DFT results

Crystal, Space group, Theory, Volume [Å^3/atom]
monoclinic PdBaO3, C2/m, r²SCAN, 14.9